amorphous In-Ga oxide (In:Ga = 1:2), O atom (bonded to 2 In and 1 Ga; 3.34 Å from the defect) at an O vacancy (charge +2; the missing O was bonded to 3 Ga; nearest metals Ga at 1.9 Å, Ga at 2.2 Å, Ga at 2.6 Å, In at 2.8 Å and Ga at 3.1 Å) by r2SCAN meta-GGA (remark: such values missed their lab check; a learned potential made the glass; includes a lasting rearrangement of the glass) → ¹⁷O QCC (C_Q) 4.48 MHz, asymmetry η_Q of the quadrupole coupling tensor 0.44